Simulation summary

r2SCAN predicts that a B interstitial defect (B_i) in cubic VC (vanadium monocarbide) (space group Fm-3m) (most stable site, B next to 4 C and 4 V, B taken from α-rhombohedral B) (remark: not checked against measurements; run without spin, though r2SCAN would give the crystal moments) has a solution energy (without zero-point energy) of 1.78 eV.
PBEsol on r2SCAN geometries gives Ta-site Rh (Rh_Ta) in trigonal Ta2N (ditantalum nitride) (space group P-31m) (remark: not checked against measurements) a solution energy (against bulk Rh and bulk Ta) of 2.22 eV.
PBEsol on r2SCAN geometries predicts that Ti-site Na (Na_Ti) in cubic RuTi (space group Pm-3m) (remark: not checked against measurements; may not be converged with the cell's size) has a solution energy (against bulk Na and bulk Ti) of 3.51 eV.
r2SCAN predicts that an additional germanium atom in the amorphous La2O3 matrix (charge +2, Fermi level at mid-gap, mean over cells' lowest sites) (remark: not checked against measurements; a learned potential made the glass; the glass settled further in some cells) has a solution energy (against bulk Ge) of -0.65 eV and a solution energy (against a free Ge atom) of -4.53 eV.